Computed values

With HSE, we obtain for the neutral O self-interstitial (O_i) in Mg6CrMnO8 (space group P4/mmm, no. 123) (32-atom cell) a density of electronic states g(E) within roughly 0.4 eV on either side of the Fermi level of 0.016 states/eV per atom, a net μ_spin per cell of 16 μB and a largest atomic spin magnetic moment of 4.299 μB.
With r²SCAN, we obtain for a Cu-for-Cr substitution (CuCr) (site 3 of 3) in Cr5MnRh6 (space group Cmmm, no. 65) (1 in 15) (remark: not the ground state) a density of electronic states g(E) within roughly 0.4 eV on either side of the Fermi level of 1.041 states/eV per atom, a DOS spin polarization near EF of 26.25 %, a net μ_spin per cell of 42.43 μB and a largest atomic spin magnetic moment of 3.584 μB.
With GGA-PBEsol, we obtain for a Si-for-Al substitution (SiAl) in In3Al2P5 (space group C2/m, no. 12) (1 in 6) a density of electronic states g(E) within roughly 0.4 eV on either side of the Fermi level of 0.409 states/eV per atom.
With r²SCAN+SOC, we obtain for TaPtSi (space group Pnma, no. 62) a density of electronic states g(E) within roughly 0.4 eV on either side of the Fermi level of 0.481 states/eV per atom.
With GGA-PBEsol, we obtain for a Tl-for-Ga substitution (TlGa) in La4Ga2Al (space group R-3m, no. 166) (1 in 8) a density of electronic states g(E) within roughly 0.4 eV on either side of the Fermi level of 0.923 states/eV per atom.
Calculations on a Ca-for-Yb substitution (CaYb) in Yb3Pd4 (space group R-3, no. 148) (1 in 12) with HSE12 yield a density of electronic states g(E) within roughly 0.4 eV on either side of the Fermi level of 0.300 states/eV per atom.
With GGA-PBEsol, we obtain for a neutral Ir vacancy defect (VIr) in MnIr3 (space group Pm-3m, no. 221) (32-atom cell) a density of electronic states g(E) within roughly 0.4 eV on either side of the Fermi level of 0.943 states/eV per atom, a DOS spin polarization near EF of 32.22 %, a net μ_spin per cell of 16.27 μB and a largest atomic spin magnetic moment of 2.454 μB.
With r²SCAN+D3(BJ)-ATM, we obtain for neutral H at an interstitial site (H_i) in Ti3Mo2Pt (space group P4/mmm, no. 123) (24-atom cell) a density of electronic states g(E) within roughly 0.4 eV on either side of the Fermi level of 0.856 states/eV per atom.
Calculations on BaMg2Au3 (space group P4/mmm, no. 123) with mBEEF yield a density of electronic states g(E) within roughly 0.4 eV on either side of the Fermi level of 0.421 states/eV per atom.
With GGA-PBEsol, we obtain for MnSnPb (space group Ima2) a density of electronic states g(E) within roughly 0.4 eV on either side of the Fermi level of 0.692 states/eV per atom, a DOS spin polarization near EF of -18.63 %, a largest atomic spin magnetic moment of 2.676 μB and a MnSn2–MnPb2 mixing energy (I4/mcm endmembers as reference) of 32.35 meV/atom.
With GGA-PBEsol, we obtain for a neutral Y-on-Ru antisite (site 2 of 2) in Y5Ru2Au (space group Fmmm) (32-atom cell) a density of electronic states g(E) within roughly 0.4 eV on either side of the Fermi level of 0.921 states/eV per atom.
Calculations on neutral Fe on the Ge site (FeGe) in Hf6FeGe2 (space group P31m, no. 157) (27-atom cell) with r²SCAN yield a density of electronic states g(E) within roughly 0.4 eV on either side of the Fermi level of 0.928 states/eV per atom.
With HSE, we obtain for an Al-for-Zn substitution (AlZn) in Zr5ZnSn3 (space group P6_3/mcm, no. 193) (1 in 4) a density of electronic states g(E) within roughly 0.4 eV on either side of the Fermi level of 0.550 states/eV per atom.
With r²SCAN, we obtain for an Ag-for-Mo substitution (AgMo) in TiWMo2Si8 (space group P4/mmm, no. 123) (1 in 8) a density of electronic states g(E) within roughly 0.4 eV on either side of the Fermi level of 0.239 states/eV per atom.
Calculations on a Cr-for-Fe substitution (CrFe) in FeCo2NiB4 (space group Pm, no. 6) (1 in 4) with GGA-PBEsol yield a density of electronic states g(E) within roughly 0.4 eV on either side of the Fermi level of 0.459 states/eV per atom.
Calculations on NbSnS2Se2 (space group P-3m1, no. 164) with r²SCAN-L yield a density of electronic states g(E) within roughly 0.4 eV on either side of the Fermi level of 0.321 states/eV per atom.
With r²SCAN, we obtain for the neutral Cu self-interstitial (Cu_i) in CuAsSe (space group Pnma, no. 62) (24-atom cell) a density of electronic states g(E) within roughly 0.4 eV on either side of the Fermi level of 0.147 states/eV per atom.
With HSEsol, we obtain for an In-for-Al substitution (InAl) (next to 8 Al and 3 Mn) in γ2-Mn5Al8 (1 in 16) a density of electronic states g(E) within roughly 0.4 eV on either side of the Fermi level of 0.363 states/eV per atom, a DOS spin polarization near EF of -21.40 %, a net μ_spin per cell of 34.59 μB and a largest atomic spin magnetic moment of 3.983 μB.
With r²SCAN, we obtain for In7As5Sb2 (space group Immm) a density of electronic states g(E) within roughly 0.4 eV on either side of the Fermi level of 0.497 states/eV per atom.
Calculations on neutral Te on the Sc site (TeSc) (next to 1 As, 2 Ge and 3 Te) in Sc6GeAs2Te3 (space group P-1, no. 2) (36-atom cell) with r²SCAN yield a density of electronic states g(E) within roughly 0.4 eV on either side of the Fermi level of 0.370 states/eV per atom.
Calculations on a Fe-for-Ni substitution (FeNi) in Ti3Ni2Si4 (space group C2/m, no. 12) (1 in 8) with optPBE-vdW yield a density of electronic states g(E) within roughly 0.4 eV on either side of the Fermi level of 0.586 states/eV per atom.
Calculations on a neutral Y-on-Ga antisite in Y4Ga2O (space group I4/mmm) (35-atom cell) with HSE yield a density of electronic states g(E) within roughly 0.4 eV on either side of the Fermi level of 0.454 states/eV per atom.
With mBEEF, we obtain for uranium trisilicide (space group Pm-3m, no. 221) a density of electronic states g(E) within roughly 0.4 eV on either side of the Fermi level of 0.735 states/eV per atom.
Calculations on a Nb-for-vanadium substitution (Nb_V) in tetragonal VIr (1 in 16) with HSE yield a density of electronic states g(E) within roughly 0.4 eV on either side of the Fermi level of 0.711 states/eV per atom.